First-principles data

r2SCAN+rVV10 predicts that an orthorhombic (Pca2_1) Hf0.5Zr0.5O2(111) ferroelectric capacitor with Ru(0001) electrodes at zero bias (8 cation planes thick, ordered alloy, hcp Ru strained to fit the film, abrupt single-domain model, polarization counted from cubic fluorite, at the interface that the polarization points away from) (remark: not checked against measurements) has a vertical distance between the outermost film cations and the electrode's surface plane of 2.89 angstrom, a first-layer buckling of the electrode of 0.15 angstrom, a Bader charge summed over the near half of the electrode, per interface area of 1.34 e/nm², an average atoms-in-molecules (AIM) charge q(O) of the film's outermost oxygen of -1.24 e and a max. height of film O above the film's terminating cation layer of 0.98 angstrom.
r2SCAN+rVV10 with PBEsol's Born charges and ε∞ gives a perovskite (SrTiO3)_4 cell with Bi occupying 1 and Li occupying 1 of the Sr positions (stress-free Pm cell, most stable ordering found, pseudocubic frame with a ≤ b ≤ c, single-domain state at 0 K, strain held fixed) (remark: this method missed its lab check; the cell is polar, so this may be a frozen ferroelectric's response; omits the quantum motion that keeps real SrTiO3 non-polar) a static relative permittivity εr (lowest principal value) of 25.5, a middle eigenvalue of ε_static of 72.3 and a maximum static dielectric eigenvalue ε_max of 79.2.
scalar-relativistic ωB97M-V gives an isolated pair of neutral S and Mn atoms (lowest electronic state found, spin-unrestricted) (remark: unlike r2SCAN's) a difference between the numbers of majority- and minority-spin electrons at 0.7 Å of 1, a difference between the numbers of majority- and minority-spin electrons at 1.3 Å of 3 and a difference between the numbers of majority- and minority-spin electrons at 1.4 Å of 3.
r2SCAN-D4//ωB97X-D3(BJ) predicts that the gas-phase dissociative ionization e⁻ + Si(CH2SiMe3)(OMe)3 → Si(CH2SiMe3)(OMe)2⁺ + OCH3 + 2 e⁻ (remark: not checked against measurements) has an Eth (thermochemical, 0 K) of 10.53 eV.
HSE06-D3//r2SCAN+rVV10 predicts that phenol adsorbed on hydroxylated monoclinic ZrO2(-111), with 4.5 bridging OH per nm² (non-dissociative adsorption, θ = 0.75 nm⁻²) (remark: not checked against measurements; at best metastable, as a reacted form is lower in r2SCAN+rVV10; a bond of the surface opens) has an adsorbate binding energy Eb (more negative = stronger binding) of -1.72 eV.
rev-vdW-DF2//r2SCAN+rVV10 predicts that the etch step *WOCl + *Cl → WOCl2(g) (the W is an adatom, and takes Cl from the terrace) on W(110) with 5.3 Cl per nm² on its terrace (1.13 nm² cell) (remark: not checked against measurements; the open-shell product is less sure) has a net reaction energy after product desorption of 5.38 eV, an E_des(product) of 4.67 eV and a product desorption energy from the most stable adsorption geometry found of 5.12 eV.
ωB97M-V with measured sublimation enthalpies and rev-vdW-DF2's formation energy of the solid gives the reaction Ta((CH3)3CN)(N(CH3)2)3(g) + 6 Al(CH3CH(CH2)CH3)3(g) → Al3Ta(s) + 3 Al(CH3CH(CH2)CH3)2(N(CH3)2)(g) + (CH3)3CNH2(g) + 5 CH3CH(CH3)CH3(g) + 7 CH3C(CH2)CH3(g) (remark: this method missed its lab check) a reaction enthalpy at 298 K of -0.33 eV.
r2SCAN predicts that an O atom (bonded to 1 In, 1 Ga and 1 Zn; 3.56 Å from the defect) at an O vacancy (charge 0; the missing O was bonded to 1 Ga and 3 Zn; nearest metals Ga at 1.6 Å, Zn at 1.7 Å, Zn at 2.5 Å, Zn at 2.6 Å and Zn at 3.7 Å) in low-density a-InGaZnO4 (ρ = 5.24 g/cm³) (remark: not checked against measurements; a learned potential made the glass; with the core hole its sign may differ) has an O 1s XPS binding energy shift (initial-state approximation) referenced to the mean of all O sites in the defect-free film of -0.19 eV and an O 1s binding energy shift in the initial-state approximation, relative to the same atom without the defect of 0.18 eV.
r2SCAN+rVV10 gives an Al atom (bonded to 2 C and Cl, and to F of the surface) of intact adsorbed AlMe2Cl on amorphous Al2O3 with 7.2 F per nm² (coverage 0.90 per nm²) (remark: one small patch, and a learned potential made the glass; the surface is metastable, as it has a lower form; a bond of the surface opens) a length of the shortest aluminum–carbon bond of 1.93 angstrom, a maximum Al–C bond length of 1.94 angstrom, a d_Al-Cl of 2.34 angstrom, an Al–F bond length to the surface of 1.84 angstrom and a z coordinate relative to the highest non-hydrogen atom of the slab without adsorbate of 1.4 angstrom.
HISS gives an O-vacancy defect with 2 added H near the interface of amorphous SiO2 on amorphous InGaZnO4, model 2 (d_int = 5.7 Å (in a-SiO2, from interface #2)) (remark: one site in one model; the passivant doesn't stay bonded at the defect; includes a wider rearrangement of the stack; an unsure charge correction; the same calculation in HSE06 missed its lab check) a +4/0 CTL referenced to the VBM of amorphous InGaZnO4 of 2.68 eV.
HSE06 gives S-site Ge in free-standing 1T-SnS2 single layer (remark: a further charge may be stable) a preferred charge state when the Fermi level lies at the middle of the band gap of 0.00 e, a stable charge state, max. of 2 e and a lowest stable charge state of -1 e.
ωB97M-V without VV10//ωB97X-D3(BJ) predicts that gaseous NCl (name: nitrogen monochloride) has a permanent dipole moment (PDM) of 1.19 D.